Simulation summary

At the LAK on r2SCAN geometries level, an In atom (bonded to 6 O; 3.69 Å from the defect) at interstitial H (charge -1; as H on metal; nearest metals Zn at 1.9 Å, In at 2.0 Å, Zn at 2.1 Å, Zn at 2.8 Å and In at 3.3 Å) in a-In-Zn-O (cation ratio In:Zn = 2:1) (remark: such values missed their lab check, which had only other elements; a learned potential made the glass; usually not the lowest form at this charge) shows a nuclear quadrupole interaction constant C_Q(¹¹⁵In) of -158 MHz.